Calculated properties

compound, space group, theory, remark, result
C6H2Cl3NO2, "P-1, triclinic", r²SCAN+rVV10, -, VB1–VB2 splitting 0.01 eV
Rb2Li2CeSe4, "C2/m, monoclinic", r²SCAN+rVV10, -, DOS-weighted average of E − E_VBM over occupied Se 4p states -1.15 eV
BiScF6, "R-3, rhombohedral", DFT (r2SCAN), -, formation enthalpy -3.4 eV per atom
LiBa4W2N7, "P2/c, monoclinic", DFT (r2SCAN), -, B0 66 GPa
Zr7S12, P-1, DFT (r2SCAN), -, elastic constant C11 140 GPa; elastic constant C12 36.4 GPa; elastic constant C13 26.9 GPa; elastic constant C22 140 GPa; elastic constant C23 30.6 GPa; elastic constant C33 72.1 GPa
Dy4FeGa12, "Im-3m, cubic", DFT (r2SCAN), "metallic, and in good metals electrons carry most of the heat", Pugh's ratio B/G 1.51; vl 4.39 km/s; transverse speed of sound 2.60 km/s; vm 2.88 km/s; θ_Debye 326 K; minimum lattice thermal conductivity κ_min 0.77 W m-1 K-1
WSF4, "Pca2_1, orthorhombic", r²SCAN+U+rVV10, -, first-neighbor distance r(W–F) 1.84 Å; first-neighbor distance r(W–S) 2.09 Å
La3Cu4In2, C2/m, DFT (r2SCAN), -, electric field gradient (EFG) Vzz at indium nuclei -3.53 ×10²¹ V/m²; (Vxx − Vyy)/Vzz at the In site 0.16; magnitude of the In quadrupole coupling constant 65.9 MHz; highest nuclear quadrupole resonance frequency of indium 11.0 MHz
LaY2Cu, "P4mm, tetragonal", DFT (r2SCAN), -, net magnetization 0.4 μ_B/atom
Cs2KYF6, Fm-3m, DFT (r2SCAN), -, pressure derivative of the band gap 163 meV/GPa; theoretical band gap volume deformation potential -5.62 eV; theoretical logarithmic volume derivative of the minimum direct bandgap -5.62 eV; modulus of hydrostatic compression 34.4 GPa
C11H14ClN3O2S, "P-1, triclinic", r²SCAN+rVV10, -, elastic constant C11 29.0 GPa; elastic constant C12 11.5 GPa; elastic constant C13 5.9 GPa; elastic constant C22 16.2 GPa; elastic constant C23 3.9 GPa; elastic constant C33 39.2 GPa
TcP2O7, P21, DFT (r2SCAN), -, formation enthalpy -2.1 eV per atom